{"compound": "monoclinic (P21/c) ZrO2 with Er on 6.25% of the cation sites and compensating vacancies on 1.56% of the O sites", "system": "clamped to the polar phase's (001) plane at +2% biaxial strain, in its own lowest orientation, one quasi-random Zr30Er2O63 cell", "method": "r²SCAN", "remark": "not checked against measurements", "mean static dielectric constant at fixed strain": 19.6, "out-of-plane static dielectric constant at constant strain, long and twofold axes lying in the film plane": 21.9, "one third of the trace of the optical dielectric tensor": 4.75, "lowest principal static dielectric constant at constant strain": 17.0, "intermediate principal static dielectric constant at constant strain": 20.0, "largest eigenvalue of the static dielectric tensor at fixed strain": 21.9}
{"compound": "the gas-phase dissociative electron attachment e⁻ + TiCl3(SMe) → TiCl3⁻ + SMe", "method": "ωB97M-V//ωB97X-D3(BJ)", "remark": "not checked against measurements; unsure, as CCSD(T) disagrees", "reaction threshold energy from thermochemistry at 0 K [eV]": 0.25}
{"compound": "Si(100)-(2×1), with one F on each dimer atom", "system": "etch step (*Si)2(*SiF)SiF + HF(g) → (*Si)(*SiF)SiF2 + *SiH (HF breaking the Si-Si back bond), 1.18 nm² cell", "method": "transition-state theory on ωB97M-V//r2SCAN+rVV10 with a CCSD(T) cluster correction", "remark": "r2SCAN+rVV10 missed its lab check on barriers", "log10 of the rate per vacant site in s⁻¹ for barrier crossing from the gas phase, 1 Torr and 25 °C": -21.2, "log10 of the rate per vacant site in s⁻¹ for barrier crossing from the gas phase, 1 Torr and 250 °C": -10.8, "log10 of the rate per vacant site in s⁻¹ for barrier crossing from the gas phase, 1 Torr and 600 °C": -5.2, "log10 of the rate constant (s⁻¹) from the adsorbed state at 25 °C": -17.3, "log10 of the rate constant (s⁻¹) from the adsorbed state at 250 °C": -4.7, "log10 of the rate constant (s⁻¹) from the adsorbed state at 600 °C": 2.1}
{"compound": "bare rutile SnO2(110)", "system": "ordered monolayer of the thiol C12H26S (R-SH → RS* + H*, R = dodecyl, H* on a surface anion), areal density 2.33 nm⁻², 1-molecule supercell", "method": "r2SCAN+rVV10 on rev-vdW-DF2 geometries", "remark": "this kind of calculation missed its lab check; sensitive to the slab's thickness; such changes were mostly too negative", "work function change upon coating (vacuum level shift, no band bending) [eV]": -1.15}
{"compound": "acetic acid adsorbed on hydroxylated monoclinic ZrO2(-111), with 4.5 bridging OH per nm²", "system": "coverage 0.75 per nm², reacted: split into C2H3O2 (on Zr) and H (on O), 1 O-H bond opened", "method": "ωB97M-V//r2SCAN+rVV10", "remark": "not checked against measurements; other products may be lower", "reactive adsorption energy relative to the gas-phase molecule (negative = exothermic) [eV]": -1.78}
{"compound": "amorphous HfO2 film surface with an areal OH density of 6.7/nm²", "system": "reaction O-H* + Hf(NMe2)4 → O-Hf(NMe2)3* + HNMe2 (Hf(NMe2)4 = tetrakis(dimethylamido)hafnium) at a full inhibitor layer of iodoethane (bound by EtI → C2H5* + I*; 1.7 per nm²), less one molecule per cell,, 10 Pa gas pressure, 1.19 nm² cell", "method": "transition-state theory on optB88-vdW//r2SCAN+rVV10", "remark": "not checked against measurements; one patch of a glass that a learned potential made; other bonds change too; with estimated vibrations", "log10 of the net rate per site in s⁻¹ at 150 °C, ignoring competing reactions": 4.1, "log10 of the net rate per site in s⁻¹ at 250 °C, ignoring competing reactions": 4.1, "log10 of the net rate per site in s⁻¹ at 350 °C, ignoring competing reactions": 3.3}
{"compound": "the reaction CH3NC* → CH3N* + C* on Al-terminated RuAl(100)", "method": "harmonic transition-state theory on r2SCAN+rVV10//rev-vdW-DF2", "remark": "the same calculation in rev-vdW-DF2 missed its lab check on barriers", "log10 k_f(200 °C) in s⁻¹": -0.3, "log10 k_f(300 °C) in s⁻¹": 2.1, "log10 k_f(400 °C) in s⁻¹": 3.8, "base-10 logarithm of the per-site reverse rate constant in s⁻¹ at 300 °C and unit coverages": 5.6}
{"compound": "amorphous In-Ga-Zn-O (In:Ga:Zn = 1:1:4)", "system": "O atom (bonded to 1 In, 1 Ga and 1 Zn; 2.90 Å from the defect) at an O vacancy holding one H (charge +1; as H on metal; the missing O was bonded to 1 In and 2 Zn; nearest metals Zn at 1.8 Å, In at 2.0 Å, Zn at 3.0 Å, Zn at 3.1 Å and Ga at 3.1 Å)", "method": "LAK on r2SCAN geometries", "remark": "such values missed their lab check; a learned potential made the glass", "nuclear quadrupole coupling constant C_Q of ¹⁷O [MHz]": 4.55}
{"compound": "wurtzite MgO with 5 Be for Mg in 16 formula units", "system": "most stable arrangement identified, P1 cell fully relaxed at 0 GPa", "method": "HSE06 on r2SCAN+rVV10 geometries", "remark": "not checked against measurements; the wurtzite cell's phonons weren't tested", "theoretical band gap E_g [eV]": 5.5}
{"compound": "Sc,Nb co-doped antipolar orthorhombic Pbca ZrO2 with 3.12% Sc and 3.12% Nb on the cation sites", "system": "zero stress, one Zr30ScNbO64 special quasirandom structure (SQS)", "method": "r2SCAN+rVV10", "remark": "not checked against measurements", "minimum pseudocubic lattice parameter [Å]": 5.024, "pseudocubic lattice parameter b_pc, with a_pc ≤ b_pc ≤ c_pc [Å]": 5.078, "longest edge of the pseudocubic cell [Å]": 5.253}
{"compound": "missing O atom near the interface of a Si4O5N2 film on Si(001)", "system": "0.3 Å into the amorphous Si4O5N2 from interface 1, total charge 0, reaction: Si-Si + HF → Si-F + H-Si", "method": "HSE06 + transition-state theory with a kT/h prefactor", "remark": "one path at one site in one model; not checked against measurements", "common logarithm of the zero-point-corrected back-reaction rate in s⁻¹ at 125 °C": -21.0, "common logarithm of the zero-point-corrected back-reaction rate in s⁻¹ at 400 °C": -6.9}
{"compound": "gas-phase dissociative ionization e⁻ + BF3(SMe2) → BF2(SMe2) + F⁺ + 2 e⁻", "method": "CCSD(T)//ωB97X-D3(BJ)", "remark": "not checked against measurements", "reaction threshold energy from thermochemistry at 0 K [eV]": 24.55}
{"compound": "the gas-phase dissociative electron attachment e⁻ + SeO2 → SeO⁻ + O", "method": "B2GP-PLYP-D3(BJ)//ωB97X-D3(BJ)", "remark": "not checked against measurements", "reaction threshold energy from thermochemistry at 0 K [eV]": 2.77}
{"compound": "D8m Mo5Si3", "system": "crystal structure from r2SCAN", "method": "PBEsol + Boltzmann transport with a constant mean free path", "remark": "the same calculation in r2SCAN missed its lab check", "apparent carrier concentration from the magnitude of the mean Hall coefficient at 295 K [×10²² cm⁻³]": 2.99, "Hall mobility μ_H at 295 K per nanometer of mean free path [cm²/(V s)]": 1.33}
{"compound": "the gas-phase ion-pair formation e⁻ + TiCl3(NEt2) → TiCl2(NEt2)⁺ (rearranged) + Cl⁻ + e⁻", "method": "r2SCAN-D4//ωB97X-D3(BJ)", "remark": "not checked against measurements", "reaction threshold energy from thermochemistry at 0 K [eV]": 7.85}
{"compound": "polar orthorhombic ZrO2 with Ge substituting for 6.25% of the cations", "system": "film orientation (001), biaxial strain +2%, one Zr30Ge2O64 SQS, switching path: uniform, polar ↔ spacer layer swap", "method": "r2SCAN+rVV10", "remark": "not checked against measurements", "energy offset of the reversed-polarization state from the starting state, without dopant migration [meV per formula unit]": 0.0, "½ΔP on switching, c-axis component [μC/cm²]": 34.4}
{"compound": "non-crystalline In-Ga oxide of metal composition In:Ga = 2:1", "system": "H atom (of a hydroxyl; nearest O at 0.967 and 2.19 Å; its O has Ga at 1.92 Å (which has 5 O), In at 2.11 Å (6 O)) at interstitial H (charge -1; as a hydroxyl; nearest metals Ga at 2.4 Å, In at 2.6 Å, In at 2.6 Å, Ga at 2.8 Å and In at 2.9 Å)", "method": "r²SCAN", "remark": "such values missed their lab check, which had only other elements; a learned potential made the glass; metals trap two of the electrons, and in HSE06 such forms are almost never as stable as charge +1", "²H quadrupolar coupling constant (C_Q) [MHz]": 0.287, "electric field gradient asymmetry parameter": 0.05}
{"compound": "bare tetragonal W2N(001), of the β-Mo2N type", "system": "surface N atom (bonded to 5 W; level with the surface's top heavy atom; one of 8 alike)", "method": "r2SCAN+rVV10", "remark": "the surface is metastable, as it has a lower form", "min. N-W bond distance [Å]": 2.16, "length of the longest nitrogen–tungsten bond [Å]": 2.21}
{"compound": "aqueous reaction Si(OH)3(C≡CH) + HF → C2H2 + SiF(OH)3", "system": "in pure water, 1 M undissociated molecules, continuum solvation only", "method": "ωB97M-V/SMD//B3LYP-D4", "remark": "checked against only a few measurements; the continuum hydrates HF too weakly", "Gibbs free energy of reaction at 25 °C [kJ mol⁻¹]": -103.0, "electronic reaction energy ΔE [kJ mol⁻¹]": -102.6}
{"compound": "splitting of CCCHO* into co-products HCO* and C2* on the (111) face of molybdenum", "method": "r2SCAN+rVV10//rev-vdW-DF2", "remark": "not checked against measurements", "reaction energy E_rxn, non-interacting separate adsorbates [eV]": 0.09}
{"compound": "an O vacancy with added Cl near the interface of amorphous Al2O3 on amorphous InGaZnO4", "system": "2.0 Å into the amorphous Al2O3 from interface 1", "method": "HSE", "remark": "one site in one model; a lower structure may be missing; not checked against measurements", "binding energy with respect to atomic Cl (positive = exothermic binding) at E_F = E_V of amorphous InGaZnO4 [eV]": 0.57, "E_b(Cl) at E_F = midgap of a-InGaZnO4 (vs. free Cl atom, E_b > 0 means bound) [eV]": 1.88, "Cl binding energy with E_F at the conduction band edge of a-InGaZnO4 (free-atom reference, positive = bound) [eV]": 3.20}
{"compound": "Al0.67Sc0.33N (wurtzite), Zn content 2.08% and Hf content 2.08% of cation sites", "system": "zero stress, one Al30Sc16HfZnN48 special quasirandom structure (SQS)", "method": "DFT-LDA", "remark": "the same calculation in r2SCAN+rVV10 missed its lab check", "kt² [%]": 28.0}
{"compound": "non-crystalline In-Zn oxide of metal composition In:Zn = 1:5", "system": "Zn atom (bonded to 4 O at 1.88 to 2.12 Å), pristine structure from quench run 1", "method": "LAK on r2SCAN geometries", "remark": "such values missed their lab check; a learned potential made the glass", "⁶⁷Zn C_Q [MHz]": 30.9}
{"compound": "bare Ir(111)", "system": "surface Ir atom (bonded to 9 Ir, and to Hf of the adsorbate; level with the adsorbate-free surface's top heavy atom) beside intact adsorbed HfCl4, coverage 0.98 per nm²", "method": "r2SCAN+rVV10", "minimum Ir–Ir bond length [Å]": 2.65, "maximum Ir–Ir bond length [Å]": 2.84, "Ir–Hf(ads) bond length [Å]": 2.54}